DFT results

## Ta₅NbRh₂ (P-4m2), Ti_Nb, site fraction 1/4
AM05 results
remark: doubtful: it includes the strain energy of another functional's geometry
substitution energy E_sub: -0.36 eV